DFT results

At the r2SCAN meta-GGA level, NbMnBa2S6 [Fm-3m, #225] shows a mean Bader charge (Ba) of 1.55 e, a mean Bader charge (Mn) of 1.36 e, a mean Bader charge (Nb) of 2.04 e and a mean Bader charge (S) of -1.08 e.